DFT results

Within DFT-HSE06, Cs2SrCdI6 [P21/c] is found to have a theoretical smallest direct band-gap energy E_g,dir of 3.53 eV.
monoclinic Fe₃TiO₆ [Cm] was studied in r2SCAN+U, where its volume per atom equals 11 Å³ per atom.
Within DFT-r2SCAN, orthorhombic SrRuO₃ [Pnma] is found to have a formation energy from the elements of -2.1 eV atom⁻¹.
Within DFT-r2SCAN, BaAg2MnO6 [P21] (remark: the magnetic order is undecided) is found to have a net magnetization of 0.1 μ_B/atom.
tetragonal Sc₂MgFe [I4/mmm] was studied in DFT-r2SCAN, where its net magnetization equals 0.3 μ_B/atom.
the tetragonal ErFeC(103) surface [P4₂/mmc] was studied in DFT-r2SCAN, where its surface energy γ equals 1.8 J/m2.
the tetragonal KTlHg₂Te₄(001) surface [I4̄2m] was studied in r2SCAN+rVV10, where its surface energy γ equals 0.0 J/m2.
tetragonal Cr₉Te [P4/nmm] (double counting: fixed, bands: r2scan, kelvin: 600) was studied in r2SCAN+DMFT at 600 K with a fixed double counting, paramagnetic, where its band gap of the paramagnetic state from DMFT equals 0.0 eV, its largest persistent on-site moment along one axis in the paramagnetic DMFT solution equals 1.46 Bohr magnetons and its largest instantaneous local magnetic moment along one axis from DMFT equals 2.54 Bohr magnetons.
triclinic HgTaF₆ [P1̄] was studied in rev-vdW-DF2, where its formation energy from the elements equals -2.8 eV atom⁻¹.
rhombohedral Ag₄NiTe₄ [R3̄] was studied in r2SCAN+rVV10, where its volume per atom equals 23 Å³ per atom.
Within DFT-r2SCAN, the (0001) surface of ZrNb2Fe4Co [R3m] is found to have a surface energy γ of 2.5 J/m2.
monoclinic Ga₂TaO₃ [P2] was studied in DFT-r2SCAN, where its formation energy from the elements equals -2.0 eV atom⁻¹.
LaHg2 [P6/mmm] was studied in DFT-r2SCAN, where its bulk elastic modulus equals 58 GPa.
monoclinic SrSc₃As₃ [C2/m] was studied in DFT-r2SCAN, where its formation energy from the elements equals -1.4 eV atom⁻¹.
orthorhombic Sr₃RuO₅ [Immm] was studied in DFT-r2SCAN, where its volume per atom equals 15 Å³ per atom.
Within DFT-r2SCAN, monoclinic MnCu₂ [C2/m] is found to have a largest atomic magnetic moment of 3.66 Bohr magnetons, a saturation magnetisation μ_0M_s of 0.00 T, a magnitude of the spin polarization at the Fermi level of 0.00 % and a ferromagnetic stabilization energy relative to the lowest competing magnetic order of -179.4 meV per magnetic atom.